α-quartz SiO2(0001) with 9.7 geminal silanols per nm², band of the bend of OH bonded to Si (the higher in wavenumber of 2 such; 3 modes per cell) at the reacting site after the step O-H* + HfCl4 → O-HfCl3* + HCl, 1.4 nm² supercell
functional: rev-vdW-DF2
remark: not checked against measurements; the product may have lower forms
IR intensity per cell from the dynamic dipole normal to the surface: 1.5 km/mol

Si(111) covered with hydrogen except at the reacting site, band of the antisymmetric Si-H stretch of SiH3 bonded to Si (one mode per cell) at the reacting site after the step Si2H6(g) → Si2H5* + H* (at two neighbouring top atoms (bare Si and bare Si)), 1.2 nm² supercell
functional: rev-vdW-DF2
remark: not checked against measurements; the product may have lower forms
IR intensity per cell from the dynamic dipole normal to the surface: 1.3 km/mol

β-Si3N4(0001) functionalized with NH2 at 6.0/nm² and NH at 6.0/nm², band of the umbrella of CH3 bonded to N (2 modes per cell) at the reacting site after the step N-Hf(NH2)(NMe2)2* + NH3 → N-Hf(NH2)2(NMe2)* + HNMe2 (earlier: Hf(NMe2)4 binds at N-H and loses NMe2 as HNMe2, then NH3 replaces the grafted group's NMe2 with NH2, releasing HNMe2), 1.5 nm² supercell
functional: rev-vdW-DF2
remark: not checked against measurements; the product may have lower forms
IR intensity per cell from the dynamic dipole normal to the surface: 0.3 km/mol

(-111) facet of monoclinic HfO2 hydroxylated to 2.3 terminal and 2.3 bridging OH sites per nm², band of the rock of CH2 bonded to C and Ga (3 modes per cell) at the reacting site after the step O-H* + GaEt3 → O-GaEt2* + C2H6, 1.3 nm² supercell
functional: GGA-PBEsol
remark: not checked against measurements; the product may have lower forms; rough, from few k-points
in-plane IR intensity per cell (x + y): 290 km/mol

fully passivated Ge(100)-2×1 with one OH on each dimer atom along one side of the row and one H on each along the other, band of the rock of CH3 bonded to Si (mixed with the antisymmetric Si-C stretch of CH3 bonded to Si; the 2nd highest in wavenumber of 3 such; 2 modes per cell) at the reacting site after the step O-H* + SiMe3(NMe2) → O-SiMe3* + HNMe2, 1.3 nm² supercell
functional: GGA-PBEsol
remark: not checked against measurements; the product may have lower forms
IR intensity per cell from the dynamic dipole normal to the surface: 1.7 km/mol

O/Ru(0001) at θ = 1/4 ML, hcp hollow sites, (2×2), band of the symmetric N-C stretch of CH3 bonded to N (4 modes per cell) at the reacting site after the step Hf(NMe2)4 → Hf(NMe2)3* + NMe2*, 1.0 nm² supercell
functional: GGA-PBEsol
remark: not checked against measurements; the product may have lower forms
IR intensity per cell from the dynamic dipole normal to the surface: 43 km/mol

clean Ir(111) surface, band of the skeletal bend at Si bonded to three F and Ir (the lower in wavenumber of 2 such; 2 modes per cell) at the reacting site before the step F* + SiF3* → SiF4 (earlier: SiF4 dissociates at its bond to F), 1.0 nm² supercell
functional: r²SCAN+rVV10
remark: not checked against measurements
IR intensity per cell from the dynamic dipole normal to the surface: 0.0 km/mol

AlN(10-10) with 1 ML OH atop surface Al and 1 ML H atop surface N (one per site), band of the bend of NH bonded to three Al (the higher in wavenumber of 2 such; one mode per cell) at the reacting site before the step O-H* + HfCl4 → O-HfCl3* + HCl, 0.9 nm² supercell
functional: GGA-PBEsol
remark: not checked against measurements
IR intensity per cell from the dynamic dipole normal to the surface: 0.0 km/mol

adsorbate-free (0001) surface of the α polymorph of Al2O3, band of the Mo-O stretch of O bonded to two Al and Mo (mixed with the skeletal bend at Al bonded to six O; one mode per cell) at the reacting site after the step MoF6 → MoF5* + F*, 1.4 nm² supercell
functional: GGA-PBEsol
remark: not checked against measurements; the product may have lower forms; rough, from few k-points
in-plane IR intensity per cell (x + y): 150 km/mol

hydroxyl-covered monoclinic ZrO2(-111) with 4.5 bridged OH groups per nm², band of the bend of OH bonded to two Zr (the lower in wavenumber of 2 such; one mode per cell) at the reacting site before the step O-H* + O-HfCl3* → (O)2HfCl2* + HCl (earlier: HfCl4 binds at O-H and loses Cl as HCl), 1.3 nm² supercell
functional: GGA-PBEsol
remark: not checked against measurements
IR intensity per cell from the dynamic dipole normal to the surface: 0.1 km/mol

(0001)-oriented SiC (4H polytype) with one OH bonded to each uppermost silicon atom, band of the torsion of OH bonded to Si (mixed with the bend of OH bonded to Hf and Si; one mode per cell) at the reacting site after the step O-H* + HfCl4 → O-HfCl3* + HCl, 1.0 nm² supercell
functional: r²SCAN+rVV10
remark: not checked against measurements; an idealized termination; the product may have lower forms
IR intensity per cell from the dynamic dipole normal to the surface: 0.0 km/mol

amorphous InGaZnO4 surface model (OH coverage = 6.9 nm⁻²), band of the C-C stretch of CH3 bonded to C (one mode per cell) at the reacting site after the step O-H* + ZnEt2 → O-ZnEt* + C2H6, 1.2 nm² supercell
functional: r²SCAN+rVV10
remark: not checked against measurements; one small patch, and a learned potential made the glass; noisy force constants; the product may have lower forms
IR intensity per cell from the dynamic dipole normal to the surface: 0.0 km/mol